Q: What does DFT-r2SCAN give for HgCd3SeTe3 (R3m)?
A: The frequency of the lowest Γ-point optical mode (negative values denote imaginary frequencies) is 19.09 1/cm.

Q: What does DFT-r2SCAN give for Cu3SbSe4 (No. 121)?
A: The frequency of the lowest Γ-point optical mode (negative values denote imaginary frequencies) is 60.38 1/cm, the lattice thermal conductivity at 300 K, averaged over x, y and z is 4.737 W/m·K, the κ_lat ⊥ c at 300 K is 4.949 W/m·K, the κL,c(300 K) is 4.312 W/m·K and the mean κ_lat of the monoisotopic crystal at T = 300 K is 4.774 W/m·K.
Measurements on Cu3SbSe4 (I-42m) find a thermal conductivity of 3 W/(m K) and a thermal conductivity of 3.11 W/(m K) (300 K, total).

Task: estimate the DFT-PBEsol result for Cd2Ba (No. 227).
Answer: frequency of the lowest Γ-point optical mode (negative values denote imaginary frequencies) 66.87 1/cm, electron-phonon coupling strength λ 1.324 and electron mean free path (EMFP) at 300 K 1.784 nm

Q: What does r2SCAN+rVV10 give for WF3 (No. 12)?
A: The frequency of the lowest Γ-point optical mode (negative values denote imaginary frequencies) is 186.3 1/cm.

Task: estimate the DFT-r2SCAN result for Al7As5Sb2 (No. 160) (at 1.5 GPa).
Answer: frequency of the lowest Γ-point optical mode (negative values denote imaginary frequencies) 37.02 1/cm

Q: What does DFT-PBEsol give for PbSnIn2 (No. 119) (-1% uniaxial strain along [010])?
A: The frequency of the lowest Γ-point optical mode (negative values denote imaginary frequencies) is 58.55 1/cm.

Q: What does DFT-r2SCAN give for Fe3O4 (No. 227) (at 5 GPa) (remark: doubtful)?
A: The frequency of the lowest Γ-point optical mode (negative values denote imaginary frequencies) is 134.6 1/cm.

Q: What does DFT-PBEsol give for CaBi2HfO6 (R3) (-3.6% biaxial strain in the (0001) plane, other dimensions held)?
A: The frequency of the lowest Γ-point optical mode (negative values denote imaginary frequencies) is 99.85 1/cm.

Q: What does DFT-PBEsol give for ZnRuCs2C6N6 (No. 225)?
A: The frequency of the lowest Γ-point optical mode (negative values denote imaginary frequencies) is -43.96 1/cm.

Q: What does DFT-PBEsol give for NiRhZr6 (No. 200)?
A: The frequency of the lowest Γ-point optical mode (negative values denote imaginary frequencies) is 94.17 1/cm.

Q: What does rVV10 give for ScSeCl (No. 59)?
A: The frequency of the lowest Γ-point optical mode (negative values denote imaginary frequencies) is 81.92 1/cm.

Q: What does GAM give for BaAu2SnTe4 (I222) (remark: doubtful: it relaxed to a cell whose proportions differ from the given one's by over 8%)?
A: The frequency of the lowest Γ-point optical mode (negative values denote imaginary frequencies) is 21.46 1/cm.

Q: What does DFT-r2SCAN give for In2Cu2Ni2TiZr (No. 115) (on the lattice of ZrTiPd2Cu2In2)?
A: The frequency of the lowest Γ-point optical mode (negative values denote imaginary frequencies) is 26.67 1/cm.

Q: What does MACE-MPA-0 (machine-learned potential) give for InBa5 (No. 123) (+2.4% biaxial strain in the (100) plane, other dimensions held)?
A: The frequency of the lowest Γ-point optical mode (negative values denote imaginary frequencies) is 24.63 1/cm.

Task: estimate the DFT-PBEsol result for PtV3B4 (No. 47).
Answer: frequency of the lowest Γ-point optical mode (negative values denote imaginary frequencies) 113.0 1/cm

Task: estimate the DFT-PBEsol result for CdZnLi2Rb2Se4 (No. 21) (on the lattice of Rb2Li2MgZnSe4).
Answer: frequency of the lowest Γ-point optical mode (negative values denote imaginary frequencies) 53.91 1/cm, direction-averaged optical dielectric constant 5.321 and static refractive index n(0) averaged over directions 2.307